Simulation summary

Q: What does r2SCAN give for monoclinic AlLi3O6Te (C2)?
A: The Li capacity of the first oxidation step is 99 mAh/g and the specific capacity for the first step of reduction by lithium is 59 mAh/g.

Q: What does r2SCAN give for trigonal Li3NbO4 (trilithium niobate) (P3121)?
A: The Li capacity of the first oxidation step is 302 mAh/g and the specific capacity for the first step of reduction by lithium is 60 mAh/g.